{"compound": "O-doped BAs (F-43m, 3.12% of As sites substituted, 1.1×10²¹ cm⁻³)", "system": "periodically arranged neutral dopants, cell fixed to the undoped r2SCAN one, site point group mm2, spin-orbit interaction omitted", "method": "HSE06 on r²SCAN geometries", "remark": "not checked against measurements; another form is close in energy, and other methods may prefer it; one dopant per cell can't show mixed charge states", "host-band free-carrier density normalised to the dopant density": 0.00}
{"compound": "CoH(PF₃)₃ + H₂ → CoH₃(PF₃)₃ (gas phase, oxidative addition)", "method": "r²SCAN-D4//ωB97X-D3(BJ)", "remark": "the same calculation in ωB97M-V missed its lab check on transition metals' reaction enthalpies", "molar reaction enthalpy Δ_rH at T = 298 K [kJ mol⁻¹]": -94.1}